DFT results

According to TM, a (110)-oriented surface of tetragonal ScHfIr₂ (space group P4/mmm) (8.8 Å thin film) has a work function Φ of 4.28 eV.